First-principles data

Formula & Space group & Case & Method & Remark & Result \\
\hline
HfTaSi$_2$O$_7$ & C2 & - & DFT (LDA) & - & D(E) averaged from about 0.4 eV below to about 0.4 eV above E$_F$ 0.264 states/eV per atom \\
Sn$_2$AlNbO$_6$ & Pmm2 & - & DFT-PBEsol & doubtful: it relaxed to a cell whose proportions differ from the given one's by over 8% & theoretical band gap 1.25 eV \\
MgZn$_2$Te$_3$ & Cmc2$_1$ & - & PET-OMat-S (machine-learned potential) & - & mean phonon thermal conductivity κ$_{ph}$ at a temperature of 300 K 7.837 W/(m K); mean phonon thermal conductivity κ$_{ph}$ at 300 K, excluding phonon-isotope scattering 8.039 W/(m K) \\
MoOBr2I2 & C2/m & +0.75% biaxial strain in the (001) plane & MS-PBEl & - & D(E) averaged from about 0.2 eV below to about 0.2 eV above E$_F$ 0.267 states/eV per atom \\
CsCO3 & R-3c & - & DFT (LDA) & - & elastic stiffness constant C$_{11}$ 28.09 GPa; elastic stiffness constant C$_{12}$ 16.81 GPa; elastic stiffness constant C$_{13}$ 17.22 GPa; elastic stiffness constant C$_{33}$ 17.31 GPa; elastic stiffness constant C$_{44}$ 2.00 GPa \\
V$_6$RuCo & Pm$\bar{3}$ & - & DFT-PBEsol & - & V/N 12.6 Å³/atom \\
V$_5$Cu & Cmmm & - & DFT-HSE06 & without LO-TO splitting & top zone-centre optical mode 282 cm-1 \\
HfVPt$_2$ & Imma & - & OFR2 & - & D(E) averaged from about 0.4 eV below to about 0.4 eV above E$_F$ 0.757 states/eV per atom \\
Sc$_5$Ni$_3$ & P4/mmm & - & PET-OMat-S (machine-learned potential) & - & Hill shear modulus 31.78 GPa; modulus of elasticity (Hill average) 83.31 GPa; elastic stiffness constant C$_{11}$ 128.2 GPa; elastic stiffness constant C$_{12}$ 50.04 GPa; elastic stiffness constant C$_{13}$ 57.27 GPa; elastic stiffness constant C$_{33}$ 85.60 GPa \\
ordered GaP$_{0.6}$Sb$_{0.4}$ & I$\bar{4}$m2 & - & DFT-r2SCAN & - & formation energy -0.34 eV per atom \\
Ca$_6$Se$_3$O$_2$ & C2/m & +1% isotropic strain within the (001) plane & vdW-DF2 & without LO-TO splitting & top zone-centre optical mode 303 cm-1 \\
Zr$_2$AgCu & P4/mmm & - & DFT-HSE06 & - & elastic stiffness constant C$_{44}$ 55.64 GPa \\
AuLiCuPSe$_4$ & I$\bar{4}$ & - & DFT-PBEsol & without LO-TO splitting & top zone-centre optical mode 377 cm-1 \\
InGeSbS & P3m1 & on the lattice of InGeAsS & r2SCAN+D3(BJ) & without LO-TO splitting & top zone-centre optical mode 297 cm-1 \\
CoMn$_3$Ni$_4$ & P4/mmm & +2.4% axial strain in the [110] direction & MEAM (force field) & not the ground state & V/N 11.6 Å³/atom \\
Li$_2$Cu$_2$TiS$_4$ & I$\bar{4}$2m & - & HISS & - & lowest zone-center optical phonon frequency (negative if imaginary) 82.23 cm-1 \\